Calculated properties

Calculations on Zr on Si's site next to interstitial O in α-quartz SiO2 (P3221) (net spin 1 μB at charge +1 and 0 μB at charge 0) with DFT-HSE06 (remark: it has rearranged away from the named sites) yield a (1+/0) thermodynamic transition level above the valence band edge of 1.63 eV and a donor ionization energy (1+/0) of 6.19 eV. With rev-vdW-DF2, we obtain for the band of the symmetric N-H stretch of hydrogen-bonded NH2 bonded to Hf and Si (one mode per cell) at the reacting site after the step N-HfCl3* + N2H4 → N-HfCl2(NHNH2)* + HCl (earlier: HfCl4 binds at N-H and loses Cl as HCl) on β-Si3N4(0001) with 6.0 NH2 and 6.0 NH per nm² (1.5 nm² cell) (remark: the product may have lower forms) an average bond length for the stretching mode of 1.034 Å. With r2SCAN+rVV10, we obtain for the reaction Sn(OCH3)3* + F* → Sn vacancy + SnF(OCH3)3(g) at a top Sn atom (originally bonded to 6 F) on SnF4(001) (1.65 nm² cell) (remark: not checked against measurements) an E$_{des}$ of the etch product of 4.97 eV. Calculations on an In vacancy near the interface of pseudomorphic In0.5Ga0.5As on InP(001) (6.7 Å into the InP from interface 1, at a site bonded to 4 P) with HISS (remark: one site in one model; the defect moves or rebonds away from this site; the same calculation in HSE06 missed its lab check) yield an effective correlation energy U_eff at charge state +2 of -0.69 eV and an effective correlation energy U_eff at charge state +1 of 1.34 eV.